DFT results

compound, system, method, remark, isotropic ²⁵Mg hyperfine coupling a [MHz], axial ²⁵Mg hyperfine coupling b (A∥ = a + 2b) [MHz]
rock salt MgO, "B_Mg center, charge 0, spin 1/2, about C3v symmetry, nucleus: Mg with 6 O at 2.03 to 2.12 Å and 1 B at 2.53 Å, 2.53 Å from the atom with the most spin, mean of 3 alike", DD-PBE0 on HSE06 geometries, the isotropic part lacks core polarization, -3.06, -0.15